* La₄Ni₂Zn₂BC [I4/mmm, tetragonal]: MACE-MPA-0 (machine-learned potential) formation energy -0.25 eV/atom